Calculated properties

With r2SCAN, we obtain for ZnGa<sub>4</sub>Al<sub>7</sub> [#164] a Zn 3d PDOS at E<sub>F</sub> (states/eV/Zn atom) of 0.012, a Ga 4s PDOS at E<sub>F</sub> (states/eV/Ga atom) of 0.12, a Ga 4p PDOS at E<sub>F</sub> (states/eV/Ga atom) of 0.23 and an Al 3p PDOS at E<sub>F</sub> (states/eV/Al atom) of 0.22.
With r2SCAN, we obtain for SrPtZnSi<sub>2</sub> [#119] a Sr 4d PDOS at E<sub>F</sub> (states/eV/Sr atom) of 0.31, a Pt 5d PDOS at E<sub>F</sub> (states/eV/Pt atom) of 0.28, a Zn 3d PDOS at E<sub>F</sub> (states/eV/Zn atom) of 0.016 and a Si 3p PDOS at E<sub>F</sub> (states/eV/Si atom) of 0.32.
Calculations on Ti<sub>3</sub>V<sub>3</sub>Ga<sub>2</sub> [#155] with r2SCAN yield a Ti 3d PDOS at E<sub>F</sub> (states/eV/Ti atom) of 0.76, a V 3d PDOS at E<sub>F</sub> (states/eV/V atom) of 0.90, a Ga 4s PDOS at E<sub>F</sub> (states/eV/Ga atom) of 0.019 and a Ga 4p PDOS at E<sub>F</sub> (states/eV/Ga atom) of 0.24.
With r2SCAN, we obtain for CoRuTe<sub>4</sub> [#14] a Co 3d PDOS at E<sub>F</sub> (states/eV/Co atom) of 0.46, a Ru 4d PDOS at E<sub>F</sub> (states/eV/Ru atom) of 0.39, a Te 5s PDOS at E<sub>F</sub> (states/eV/Te atom) of 0.024 and a Te 5p PDOS at E<sub>F</sub> (states/eV/Te atom) of 0.23.
With r2SCAN, we obtain for Ba<sub>2</sub>GdCmO<sub>6</sub> [#225] a Ba 5d PDOS at E<sub>F</sub> (states/eV/Ba atom) of 0.001, a Gd 5d PDOS at E<sub>F</sub> (states/eV/Gd atom) of 0.036, a Gd 4f PDOS at E<sub>F</sub> (states/eV/Gd atom) of 0.039, a curium 6d projected DOS at the Fermi energy per eV per curium atom of 0.006, a curium 5f projected DOS at the Fermi energy per eV per curium atom of 0.57 and an O 2p PDOS at E<sub>F</sub> (states/eV/O atom) of 0.14.
With r2SCAN, we obtain for ScMn3Si2 [P6/mmm] a Sc 3d PDOS at E<sub>F</sub> (states/eV/Sc atom) of 0.50, a Mn 3d PDOS at E<sub>F</sub> (states/eV/Mn atom) of 0.53 and a Si 3p PDOS at E<sub>F</sub> (states/eV/Si atom) of 0.13.
Calculations on Ca<sub>4</sub>La<sub>2</sub>As<sub>3</sub>O<sub>2</sub> [#139] with r2SCAN yield a Ca 3d PDOS at E<sub>F</sub> (states/eV/Ca atom) of 0.052, a La 5d PDOS at E<sub>F</sub> (states/eV/La atom) of 1.21, a La 4f PDOS at E<sub>F</sub> (states/eV/La atom) of 0.11, an As 4s PDOS at E<sub>F</sub> (states/eV/As atom) of 0.001, an As 4p PDOS at E<sub>F</sub> (states/eV/As atom) of 0.037 and an O 2p PDOS at E<sub>F</sub> (states/eV/O atom) of 0.041.
Calculations on YRh2 [P63/mmc] with r2SCAN yield an Y 4d PDOS at E<sub>F</sub> (states/eV/Y atom) of 0.25 and a Rh 4d PDOS at E<sub>F</sub> (states/eV/Rh atom) of 0.70.
Calculations on Eu<sub>2</sub>AgTe<sub>4</sub> [#115] with r²SCAN+rVV10 yield an Ag 4d PDOS at E<sub>F</sub> (states/eV/Ag atom) of 0.059, a Eu 5d PDOS at E<sub>F</sub> (states/eV/Eu atom) of 0.081, a Eu 4f PDOS at E<sub>F</sub> (states/eV/Eu atom) of 2.02, a Te 5s PDOS at E<sub>F</sub> (states/eV/Te atom) of 0.014 and a Te 5p PDOS at E<sub>F</sub> (states/eV/Te atom) of 0.29.
Calculations on ZrNb<sub>2</sub>Ga [#63] with r2SCAN yield a Zr 4d PDOS at E<sub>F</sub> (states/eV/Zr atom) of 1.07, a Nb 4d PDOS at E<sub>F</sub> (states/eV/Nb atom) of 0.85, a Ga 4s PDOS at E<sub>F</sub> (states/eV/Ga atom) of 0.030 and a Ga 4p PDOS at E<sub>F</sub> (states/eV/Ga atom) of 0.32.
Calculations on As<sub>8</sub>Te<sub>9</sub> [#166] with r²SCAN+rVV10 yield an As 4s PDOS at E<sub>F</sub> (states/eV/As atom) of 0.003, an As 4p PDOS at E<sub>F</sub> (states/eV/As atom) of 0.036, a Te 5s PDOS at E<sub>F</sub> (states/eV/Te atom) of 0.003 and a Te 5p PDOS at E<sub>F</sub> (states/eV/Te atom) of 0.020.
With r2SCAN, we obtain for Sc3InO [Cm] a Sc 3d PDOS at E<sub>F</sub> (states/eV/Sc atom) of 0.72, an In 5s PDOS at E<sub>F</sub> (states/eV/In atom) of 0.011, an In 5p PDOS at E<sub>F</sub> (states/eV/In atom) of 0.15 and an O 2p PDOS at E<sub>F</sub> (states/eV/O atom) of 0.036.
Calculations on Ba5O4 [I4/m] with r²SCAN+rVV10 yield a Ba 5d PDOS at E<sub>F</sub> (states/eV/Ba atom) of 0.47 and an O 2p PDOS at E<sub>F</sub> (states/eV/O atom) of 0.022.
Calculations on Ca<sub>8</sub>CuIn<sub>2</sub> [#12] with r2SCAN yield a Ca 3d PDOS at E<sub>F</sub> (states/eV/Ca atom) of 0.54, a Cu 3d PDOS at E<sub>F</sub> (states/eV/Cu atom) of 0.039, an In 5s PDOS at E<sub>F</sub> (states/eV/In atom) of 0.012 and an In 5p PDOS at E<sub>F</sub> (states/eV/In atom) of 0.73.
Calculations on TiTa<sub>2</sub>NbC<sub>4</sub> [#10] with r2SCAN yield a Ti 3d PDOS at E<sub>F</sub> (states/eV/Ti atom) of 0.51, a Ta 5d PDOS at E<sub>F</sub> (states/eV/Ta atom) of 0.37, a Nb 4d PDOS at E<sub>F</sub> (states/eV/Nb atom) of 0.57 and a C 2p PDOS at E<sub>F</sub> (states/eV/C atom) of 0.15.
Calculations on BaAgAl [#12] with r2SCAN yield a Ba 5d PDOS at E<sub>F</sub> (states/eV/Ba atom) of 0.75, an Ag 4d PDOS at E<sub>F</sub> (states/eV/Ag atom) of 0.059 and an Al 3p PDOS at E<sub>F</sub> (states/eV/Al atom) of 0.73.
Calculations on LaCu<sub>6</sub>Zn<sub>6</sub> [#71] with r2SCAN yield a La 5d PDOS at E<sub>F</sub> (states/eV/La atom) of 1.58, a La 4f PDOS at E<sub>F</sub> (states/eV/La atom) of 0.075, a Cu 3d PDOS at E<sub>F</sub> (states/eV/Cu atom) of 0.11 and a Zn 3d PDOS at E<sub>F</sub> (states/eV/Zn atom) of 0.009.
With r2SCAN, we obtain for La2Ir4As3P [P-4m2] a La 5d PDOS at E<sub>F</sub> (states/eV/La atom) of 0.47, a La 4f PDOS at E<sub>F</sub> (states/eV/La atom) of 0.10, an Ir 5d PDOS at E<sub>F</sub> (states/eV/Ir atom) of 0.37, an As 4s PDOS at E<sub>F</sub> (states/eV/As atom) of 0.034, an As 4p PDOS at E<sub>F</sub> (states/eV/As atom) of 0.25 and a P 3p PDOS at E<sub>F</sub> (states/eV/P atom) of 0.19.
With r2SCAN, we obtain for Ba<sub>2</sub>Mg<sub>3</sub>In<sub>5</sub> [#72] a Ba 5d PDOS at E<sub>F</sub> (states/eV/Ba atom) of 0.43, an In 5s PDOS at E<sub>F</sub> (states/eV/In atom) of 0.051 and an In 5p PDOS at E<sub>F</sub> (states/eV/In atom) of 0.45.
Calculations on LaY<sub>3</sub>B<sub>24</sub> [#65] with r2SCAN yield a La 5d PDOS at E<sub>F</sub> (states/eV/La atom) of 0.21, a La 4f PDOS at E<sub>F</sub> (states/eV/La atom) of 0.16, an Y 4d PDOS at E<sub>F</sub> (states/eV/Y atom) of 0.37 and a B 2p PDOS at E<sub>F</sub> (states/eV/B atom) of 0.055.
With r2SCAN, we obtain for filled skutterudite NdOs<sub>4</sub>As<sub>12</sub> a Nd 5d PDOS at E<sub>F</sub> (states/eV/Nd atom) of 0.15, an Os 5d PDOS at E<sub>F</sub> (states/eV/Os atom) of 0.89, an As 4s PDOS at E<sub>F</sub> (states/eV/As atom) of 0.012 and an As 4p PDOS at E<sub>F</sub> (states/eV/As atom) of 0.37.
Calculations on Zr<sub>3</sub>NbAl<sub>12</sub> [#99] with r2SCAN yield a Zr 4d PDOS at E<sub>F</sub> (states/eV/Zr atom) of 0.54, a Nb 4d PDOS at E<sub>F</sub> (states/eV/Nb atom) of 0.69 and an Al 3p PDOS at E<sub>F</sub> (states/eV/Al atom) of 0.11.
Calculations on Ca<sub>3</sub>Co<sub>2</sub>Ge<sub>4</sub> [#12] with r2SCAN yield a Ca 3d PDOS at E<sub>F</sub> (states/eV/Ca atom) of 0.28, a Co 3d PDOS at E<sub>F</sub> (states/eV/Co atom) of 0.88, a Ge 4s PDOS at E<sub>F</sub> (states/eV/Ge atom) of 0.031 and a Ge 4p PDOS at E<sub>F</sub> (states/eV/Ge atom) of 0.30.
With r2SCAN, we obtain for Fe<sub>6</sub>RhPt [#123] a Fe 3d PDOS at E<sub>F</sub> (states/eV/Fe atom) of 0.43, a Rh 4d PDOS at E<sub>F</sub> (states/eV/Rh atom) of 0.23 and a Pt 5d PDOS at E<sub>F</sub> (states/eV/Pt atom) of 0.23.
With r2SCAN, we obtain for Mn<sub>2</sub>NiIr [#119] a Mn 3d PDOS at E<sub>F</sub> (states/eV/Mn atom) of 0.27, a Ni 3d PDOS at E<sub>F</sub> (states/eV/Ni atom) of 0.72 and an Ir 5d PDOS at E<sub>F</sub> (states/eV/Ir atom) of 0.49.
With r2SCAN, we obtain for Y<sub>4</sub>Ge<sub>2</sub>C [#64] an Y 4d PDOS at E<sub>F</sub> (states/eV/Y atom) of 0.065, a Ge 4s PDOS at E<sub>F</sub> (states/eV/Ge atom) of 0.001, a Ge 4p PDOS at E<sub>F</sub> (states/eV/Ge atom) of 0.032 and a C 2p PDOS at E<sub>F</sub> (states/eV/C atom) of 0.030.
With r2SCAN, we obtain for Sr<sub>2</sub>CaPd<sub>8</sub>Pt [#166] a Sr 4d PDOS at E<sub>F</sub> (states/eV/Sr atom) of 0.13, a Ca 3d PDOS at E<sub>F</sub> (states/eV/Ca atom) of 0.13, a Pd 4d PDOS at E<sub>F</sub> (states/eV/Pd atom) of 0.83 and a Pt 5d PDOS at E<sub>F</sub> (states/eV/Pt atom) of 0.97.
With r2SCAN, we obtain for Mg<sub>6</sub>PdAg<sub>2</sub> [#164] a Pd 4d PDOS at E<sub>F</sub> (states/eV/Pd atom) of 0.12 and an Ag 4d PDOS at E<sub>F</sub> (states/eV/Ag atom) of 0.026.
Calculations on Cu2MnSbO4 [P-3m1] with r²SCAN+U yield a Cu 3d PDOS at E<sub>F</sub> (states/eV/Cu atom) of 0.22, a Mn 3d PDOS at E<sub>F</sub> (states/eV/Mn atom) of 0.34, a Sb 5s PDOS at E<sub>F</sub> (states/eV/Sb atom) of 0.21, a Sb 5p PDOS at E<sub>F</sub> (states/eV/Sb atom) of 0.008 and an O 2p PDOS at E<sub>F</sub> (states/eV/O atom) of 0.26.
With r²SCAN+U, we obtain for NiRhCm2O6 [P21/c] a Ni 3d PDOS at E<sub>F</sub> (states/eV/Ni atom) of 0.075, a Rh 4d PDOS at E<sub>F</sub> (states/eV/Rh atom) of 1.95, a curium 6d projected DOS at the Fermi energy per eV per curium atom of 0.056, a curium 5f projected DOS at the Fermi energy per eV per curium atom of 0.28 and an O 2p PDOS at E<sub>F</sub> (states/eV/O atom) of 0.30.
With r²SCAN+U, we obtain for Mn<sub>3</sub>OF<sub>5</sub> [#65] a Mn 3d PDOS at E<sub>F</sub> (states/eV/Mn atom) of 0.092, an O 2p PDOS at E<sub>F</sub> (states/eV/O atom) of 0.15 and a F 2p PDOS at E<sub>F</sub> (states/eV/F atom) of 0.011.
With r2SCAN, we obtain for V<sub>5</sub>B<sub>2</sub>Sb [#140] a V 3d PDOS at E<sub>F</sub> (states/eV/V atom) of 0.61, a B 2p PDOS at E<sub>F</sub> (states/eV/B atom) of 0.043, a Sb 5s PDOS at E<sub>F</sub> (states/eV/Sb atom) of 0.006 and a Sb 5p PDOS at E<sub>F</sub> (states/eV/Sb atom) of 0.023.